DFT results

DFT-HSE06 predicts that trigonal VW₃Se₅Te₃ [P3m1, no. 156] has a net spin moment of 0.14 μ_B/atom.

TPSS gives cubic nickel (Ni) [Fm-3m, no. 225] a net spin moment of 0.65 μ_B/atom. Measurements on Ni (Fm-3m) find a saturation moment per atom of 0.6 μB (bulk).

HSE06+D3(BJ) predicts that monoclinic C₈H₅NiS₅ [P2₁, no. 4] (pressurized to 6 GPa) has a net spin moment of 0.05 μ_B/atom.

DFT-r2SCAN gives C15 LaFe₂ [Fd-3m, no. 227] a net spin moment of 1.37 μ_B/atom.

DFT-r2SCAN predicts that tetragonal Ir₄Co₅Ni [P4/mmm, no. 123] has a net spin moment of 1.42 μ_B/atom.

DFT-PBEsol gives a 2D sheet of CoCrS₂Br₂ (uniaxial ε = -1% along the shortest lattice translation) a net spin moment of 0.50 μ_B/atom.

DFT (LDA) predicts that tetragonal UPb [I4₁/amd, no. 141] has a net spin moment of 1.28 μ_B/atom.

r²SCAN+rVV10 gives PbMn2F6 [P-31m] a net spin moment of 1.11 μ_B/atom.